DFT results

## Ru(EtCp)2/W(110) (clean surface), coverage 0.88 per nm², intact
r2SCAN+rVV10 results
remark: partly dissociated, with a bond stretched by over 18%
largest adsorption-induced change in Ru-C bond length: 2.464 Å
largest Δr(C–C) upon adsorption: 0.128 Å
largest adsorption-induced change in C-H bond length: 0.033 Å